DFT results

[DFT-r2SCAN] Sc2(HPO3)3 in P63/m: root-mean-square displacement of Sc along one axis at 0 K = 0.047 Å, root-mean-square displacement of H along one axis at 0 K = 0.133 Å, root-mean-square displacement of P along one axis at 0 K = 0.047 Å, root-mean-square displacement of O along one axis at 0 K = 0.068 Å
[DFT-r2SCAN] hexagonal RbCd(CO3)F in No. 188: root-mean-square displacement of Rb along one axis at 0 K = 0.050 Å, root-mean-square displacement of Cd along one axis at 0 K = 0.042 Å, root-mean-square displacement of C along one axis at 0 K = 0.054 Å, root-mean-square displacement of O along one axis at 0 K = 0.066 Å, root-mean-square displacement of F along one axis at 0 K = 0.077 Å
[r²SCAN+rVV10] monoclinic RbAuBr2Cl2 in No. 15: root-mean-square displacement of Rb along one axis at 0 K = 0.060 Å, root-mean-square displacement of Au along one axis at 0 K = 0.040 Å, root-mean-square displacement of Br along one axis at 0 K = 0.056 Å, root-mean-square displacement of Cl along one axis at 0 K = 0.065 Å
[DFT-r2SCAN] Y2BiIrO8 in Cmmm: root-mean-square displacement of Y along one axis at 0 K = 0.036 Å, root-mean-square displacement of Bi along one axis at 0 K = 0.028 Å, root-mean-square displacement of Ir along one axis at 0 K = 0.025 Å, root-mean-square displacement of O along one axis at 0 K = 0.058 Å
[DFT-r2SCAN] RbCuHfSe2S in Cmcm: root-mean-square displacement of Rb along one axis at 0 K = 0.053 Å, root-mean-square displacement of Cu along one axis at 0 K = 0.052 Å, root-mean-square displacement of Hf along one axis at 0 K = 0.036 Å, root-mean-square displacement of Se along one axis at 0 K = 0.042 Å, root-mean-square displacement of S along one axis at 0 K = 0.050 Å
[DFT-r2SCAN] orthorhombic barium silver oxide BaAg6O4 in No. 52: root-mean-square displacement of Ag along one axis at 0 K = 0.050 Å, root-mean-square displacement of Ba along one axis at 0 K = 0.040 Å, root-mean-square displacement of O along one axis at 0 K = 0.064 Å
[DFT-r2SCAN] CsCl-type MgRh in Pm-3m: root-mean-square displacement of Mg along one axis at 0 K = 0.053 Å, root-mean-square displacement of Rh along one axis at 0 K = 0.038 Å
[r²SCAN+rVV10] Sr3AlP3 in Cmce: root-mean-square displacement of Sr along one axis at 0 K = 0.045 Å, root-mean-square displacement of Al along one axis at 0 K = 0.051 Å, root-mean-square displacement of P along one axis at 0 K = 0.054 Å